First-principles data

LDA predicts that SnS2 in R-3m, no. 166 (+2.4% uniaxial strain along [1-100], other dimensions held) has an energy relative to the unstrained cell of 5.008 meV/atom and a uniaxial stress, positive in tension of 2.911 GPa.